Computed values

gaseous TeO(OH)2⁺, doublet, cation of: dihydroxooxotellurium by ωB97X-D3(BJ) => lowest Hirshfeld spin population on one hydroxo ligand 0.01, highest Hirshfeld spin population on one hydroxo ligand 0.03
gaseous ZrF(OH)3⁺, doublet, cation of: fluorotrihydroxozirconium by ωB97X-D3(BJ) => lowest Hirshfeld spin population on one hydroxo ligand 0.00, highest Hirshfeld spin population on one hydroxo ligand 0.53
gaseous SnH(OH)2, name: hydridodihydroxotin by ωB97X-D3(BJ) => lowest Hirshfeld spin population on one hydroxo ligand 0.09, highest Hirshfeld spin population on one hydroxo ligand 0.11